Computed values

We ran DFT-LDA on Cd2Sn2SeS2Te in P4mm (remark: doubtful: it includes the strain energy of another functional's geometry) and found that its Cd<sub>2</sub>Sn<sub>2</sub>Se<sub>3</sub>Te–Cd<sub>2</sub>Sn<sub>2</sub>S<sub>3</sub>Te mixing energy (P4mm endmembers as reference) is 16.96 meV per atom.